* tetragonal Ag₂CuAsSe₄ in I-4, #82: HSE magnetic moment per atom 0.00 μB per atom
* Mg3CdS4 in P-43m: r2SCAN+rVV10 magnetic moment per atom 0.00 μB per atom
* tetragonal Pd₂Al₁₃ in I4/m, #87: r²SCAN magnetic moment per atom 0.00 μB per atom
* rhombohedral Ba₃Mn₂O₈ (barium manganate(V)) in R-3m, #166: r²SCAN magnetic moment per atom 0.00 μB per atom
* orthorhombic CaAg₂Ga in Pnma, #62: r²SCAN magnetic moment per atom 0.00 μB per atom
* cubic Li₃Zn in Fm-3m, #225: r2SCAN+rVV10 magnetic moment per atom 0.00 μB per atom
* Zn2GeTe4 in I-42m: r²SCAN magnetic moment per atom 0.00 μB per atom
* Cu7V6O19 in P-1: r2SCAN+U magnetic moment per atom 0.00 μB per atom
* Ti5VC3 in C2/m: r²SCAN magnetic moment per atom 0.00 μB per atom
* monoclinic RbCr₃O₈ in C2/m, #12: r2SCAN+U magnetic moment per atom 0.00 μB per atom
* monoclinic Cu₅Zn₂Ge in Pm, #6: r²SCAN magnetic moment per atom 0.00 μB per atom
* orthorhombic SiSe (silicon monoselenide) in Cmc2₁, #36: r2SCAN+D4 magnetic moment per atom 0.00 μB per atom